Q: What does transition-state theory on rev-vdW-DF2//r²SCAN+rVV10 (no better than guessing on published processes) give for the initial uptake of tricarbonyl(trimethylenemethane)ruthenium with no inhibitor on amorphous Si3N4 with 4.3 NH2 and 4.3 NH per nm² versus amorphous SiO2 with 4.1 OH per nm² (precursor at 10 Pa) (remark: this method missed its lab check on sticking probabilities; first steps on ideal surfaces, not a film's selectivity; one patch of a glass that a learned potential made; the limits are for a further step that takes 1 s or no time; the reference surface relaxed to a lower form; the slab has a lower form; this approach missed its lab check on selectivity)?
A: The lower limit of log10 of the uptake rate on Si3N4 over that on SiO2 (150 °C) is -6.4, the lower limit of log10 of the uptake rate on Si3N4 over that on SiO2 (250 °C) is -6.5, the lower limit of log10 of the uptake rate on Si3N4 over that on SiO2 (350 °C) is -5.2, the upper limit of log10 of the uptake rate on Si3N4 over that on SiO2 (150 °C) is -1.2, the upper limit of log10 of the uptake rate on Si3N4 over that on SiO2 (250 °C) is 1.4 and the upper limit of log10 of the uptake rate on Si3N4 over that on SiO2 (350 °C) is 3.4.